DFT results

Mg3Y2La in P4/mmm, on the lattice of Mg3Y2Sc / MACE-MPA-0 (machine-learned potential) / lowest zone-center optical phonon frequency (negative if imaginary): 79.30 cm⁻¹
CsBeBr$_2$Cl in Cmc2$_1$ / DD-RSH-CAM / theoretical bandgap: 8.0 eV